formula; functional; remark; result
single Mo adatom on the Mo_0.75Mg_0.25 surface alloy on Mo(110) (alloyed in the top layer only); transition-state theory on r2SCAN+rVV10; "not checked against measurements; the added element's arrangement is assumed"; "k_hop per path along the easiest direction (T = 25 °C) 2.1e-17 s⁻¹; k_hop per path along the easiest direction (T = 100 °C) 2e-11 s⁻¹; k_hop per path along the easiest direction (T = 250 °C) 0.00014 s⁻¹; k_hop per path along the easiest direction (T = 400 °C) 0.83 s⁻¹"
single Ru atom adsorbed on Zn(0001); transition-state theory on PBEsol; "the same calculation in r2SCAN+rVV10 missed its lab check on barriers; the adatom is partly embedded, or the surface buckles under it; the prefactor is assumed, and may be tenfold off"; "k_hop per path along the easiest direction (T = 25 °C) 0.17 s⁻¹; k_hop per path along the easiest direction (T = 100 °C) 110 s⁻¹; k_hop per path along the easiest direction (T = 250 °C) 200000 s⁻¹; k_hop per path along the easiest direction (T = 400 °C) 1.4e+07 s⁻¹"
single W adatom on Ta(110) with Si in a quarter of its top layer; transition-state theory on PBEsol with r2SCAN+rVV10's prefactor; "not checked against measurements; the adatom is metastable, as it's lower once it enters or rearranges the surface; the added element's arrangement is assumed"; "k_hop per path along the easiest direction (T = 25 °C) 2.1e-19 s⁻¹; k_hop per path along the easiest direction (T = 100 °C) 4.1e-13 s⁻¹; k_hop per path along the easiest direction (T = 250 °C) 6e-06 s⁻¹; k_hop per path along the easiest direction (T = 400 °C) 0.057 s⁻¹"
single Ir adatom on the Ir_0.75Cr_0.25 surface alloy on Ir(111) (alloyed in the top layer only); transition-state theory on r2SCAN+rVV10 with PBEsol's prefactor; "not checked against measurements; the program warned about an electronic state; the added element's arrangement is assumed"; "k_hop per path along the easiest direction (T = 25 °C) 6.2e+08 s⁻¹; k_hop per path along the easiest direction (T = 100 °C) 3.2e+09 s⁻¹; k_hop per path along the easiest direction (T = 250 °C) 2.1e+10 s⁻¹; k_hop per path along the easiest direction (T = 400 °C) 6e+10 s⁻¹"
a single Cu adatom on W(110) with Si in a quarter of its top layer; transition-state theory on PBEsol with r2SCAN+rVV10's prefactor; "not checked against measurements; the added element's arrangement is assumed"; "k_hop per path along the easiest direction (T = 25 °C) 34000 s⁻¹; k_hop per path along the easiest direction (T = 100 °C) 1.3e+06 s⁻¹; k_hop per path along the easiest direction (T = 250 °C) 7.7e+07 s⁻¹; k_hop per path along the easiest direction (T = 400 °C) 7.6e+08 s⁻¹"
a single Cu adatom on Cu(111) with Al in a quarter of its top layer; transition-state theory on PBEsol with r2SCAN+rVV10's prefactor; "not checked against measurements; the added element's arrangement is assumed"; "k_hop per path along the easiest direction (T = 25 °C) 1.1e+09 s⁻¹; k_hop per path along the easiest direction (T = 100 °C) 4.8e+09 s⁻¹; k_hop per path along the easiest direction (T = 250 °C) 2.7e+10 s⁻¹; k_hop per path along the easiest direction (T = 400 °C) 7e+10 s⁻¹"
adsorbed Cu monomer on Ru(0001) with a complete H adlayer occupying the threefold fcc sites; transition-state theory on rev-vdW-DF2 with r2SCAN+rVV10's prefactor; the same calculation in r2SCAN+rVV10 missed its lab check on barriers; "k_hop per path along the easiest direction (T = 25 °C) 1.2e+08 s⁻¹; k_hop per path along the easiest direction (T = 100 °C) 9.2e+08 s⁻¹; k_hop per path along the easiest direction (T = 250 °C) 8.9e+09 s⁻¹; k_hop per path along the easiest direction (T = 400 °C) 3.1e+10 s⁻¹"
lone ruthenium adatom on otherwise adsorbate-free β-Si₃N₄(0001); transition-state theory on r2SCAN+rVV10; "this method missed its lab check on barriers; a lower route may have been missed; assumes that the spin changes freely along the path; the surface is metastable, as it has a lower form"; "k_hop per path along the easiest direction (T = 25 °C) 1.2e-27 s⁻¹; k_hop per path along the easiest direction (T = 100 °C) 1e-19 s⁻¹; k_hop per path along the easiest direction (T = 250 °C) 1.2e-10 s⁻¹; k_hop per path along the easiest direction (T = 400 °C) 1.2e-05 s⁻¹"
single Ru atom adsorbed on TiN(111) with a complete O overlayer at the bulk-continuation N sites; transition-state theory on rev-vdW-DF2 with r2SCAN+rVV10's prefactor; "the same calculation in r2SCAN+rVV10 missed its lab check on barriers; an idealized termination"; "k_hop per path along the easiest direction (T = 25 °C) 0.58 s⁻¹; k_hop per path along the easiest direction (T = 100 °C) 220 s⁻¹; k_hop per path along the easiest direction (T = 250 °C) 200000 s⁻¹; k_hop per path along the easiest direction (T = 400 °C) 8.5e+06 s⁻¹"
a single Ir adatom on bare MgO(100); transition-state theory on PBEsol with r2SCAN+rVV10's prefactor; the same calculation in r2SCAN+rVV10 missed its lab check on barriers; "k_hop per path along the easiest direction (T = 25 °C) 8.7 s⁻¹; k_hop per path along the easiest direction (T = 100 °C) 1500 s⁻¹; k_hop per path along the easiest direction (T = 250 °C) 550000 s⁻¹; k_hop per path along the easiest direction (T = 400 °C) 1.4e+07 s⁻¹"
single Au adatom on uncoated GaN(101̄0); transition-state theory on PBEsol with r2SCAN+rVV10's prefactor; the same calculation in r2SCAN+rVV10 missed its lab check on barriers; "k_hop per path along the easiest direction (T = 25 °C) 110000 s⁻¹; k_hop per path along the easiest direction (T = 100 °C) 3.9e+06 s⁻¹; k_hop per path along the easiest direction (T = 250 °C) 2.2e+08 s⁻¹; k_hop per path along the easiest direction (T = 400 °C) 2.1e+09 s⁻¹"
a single Rh adatom on bare NiAl(110); transition-state theory on r2SCAN+rVV10; this method missed its lab check on barriers; "k_hop per path along the easiest direction (T = 25 °C) 18000 s⁻¹; k_hop per path along the easiest direction (T = 100 °C) 820000 s⁻¹; k_hop per path along the easiest direction (T = 250 °C) 6.3e+07 s⁻¹; k_hop per path along the easiest direction (T = 400 °C) 6.9e+08 s⁻¹"
single Mo adatom on Co(0001) with Sb in a quarter of its top layer; transition-state theory on RPBE; "not checked against measurements; the adatom is metastable, as it's lower once it enters or rearranges the surface; the added element's arrangement is assumed"; "k_hop per path along the easiest direction (T = 25 °C) 7200 s⁻¹; k_hop per path along the easiest direction (T = 100 °C) 360000 s⁻¹; k_hop per path along the easiest direction (T = 250 °C) 3e+07 s⁻¹; k_hop per path along the easiest direction (T = 400 °C) 3.6e+08 s⁻¹"
single C adatom on uncoated TaC(100); transition-state theory on RPBE with r2SCAN+rVV10's prefactor; the same calculation in r2SCAN+rVV10 missed its lab check on barriers; "k_hop per path along the easiest direction (T = 25 °C) 0.0023 s⁻¹; k_hop per path along the easiest direction (T = 100 °C) 3.0 s⁻¹; k_hop per path along the easiest direction (T = 250 °C) 11000 s⁻¹; k_hop per path along the easiest direction (T = 400 °C) 1e+06 s⁻¹"
a single Cu adatom on bare monoclinic HfO2(-111); transition-state theory on PBEsol with r2SCAN+rVV10's prefactor; the same calculation in r2SCAN+rVV10 missed its lab check on barriers; "k_hop per path along the easiest direction (T = 25 °C) 440 s⁻¹; k_hop per path along the easiest direction (T = 100 °C) 49000 s⁻¹; k_hop per path along the easiest direction (T = 250 °C) 1e+07 s⁻¹; k_hop per path along the easiest direction (T = 400 °C) 2e+08 s⁻¹"
lone Cu adatom on 1.5% biaxially compressed Rh(111); transition-state theory on r2SCAN+rVV10 with PBEsol's prefactor; "not checked against measurements; the slab's magnetism may be an artefact; only a scale, as the barrier is under 3 kT"; "k_hop per path along the easiest direction (T = 250 °C) 1.5e+11 s⁻¹; k_hop per path along the easiest direction (T = 400 °C) 2.7e+11 s⁻¹"